a-InGaZnO₄ (low density, 5.24 g/cc), Ga atom (bonded to 4 O; 3.58 Å from the defect) at an O vacancy holding two H (charge +2; as one H on metal and a hydroxyl; the missing O was bonded to 2 In and 1 Ga; nearest metals Ga at 1.8 Å, In at 2.3 Å, In at 2.4 Å, Ga at 3.2 Å and In at 3.4 Å)
functional: HSE06 on r2SCAN geometries
remark: such values missed their lab check; a learned potential made the glass
⁷¹Ga C_Q: 24.4 MHz

aluminum in Fm3̄m, no. 225, H-N interstitial pair, 108-site supercell, 2.30 Å apart, sharing 2 host neighbours, H beside 4 Al, N beside 4 Al
functional: DFT (r2SCAN)
relaxation volume difference ΔΩ_rel (pair minus sum of isolated defects): -0.1 Å³
greatest distance moved by a host atom: 0.18 Å
q_Bader(H): -1.07 e
minimum H-Al distance: 1.76 Å
q_Bader(N): -2.44 e
minimum N-Al distance: 1.85 Å

surface dissociation step CH₃N(C)CH₂CH₂N(CH₃)CH₃* + * → CH₃N(C)CH₂CH₂N(CH₂)CH₃* + H* on Al/Ni-terminated NiAl(110)
functional: RPBE//rev-vdW-DF2
barrier height from the adsorbed reactant to the transition state: 1.69 eV

amorphous Al₂O₃ film surface with an areal OH density of 7.2/nm², reaction O-H* + MoCp2H2 → O-MoH2(C5H5)* + CpH (MoCp2H2 = bis(cyclopentadienyl)dihydridomolybdenum) at a full inhibitor layer of acetic acid (bound by AcOH + OH* → C2H3O2* + H2O; 5.4 per nm²), less one molecule per cell,, 1.11 nm² cell
functional: ωB97M-V//r2SCAN+rVV10
remark: not checked against measurements; one patch of a glass that a learned potential made; the reference layer relaxed to a lower form; the slab has a lower form
adsorbed-product state energy with respect to the isolated reactants: 2.33 eV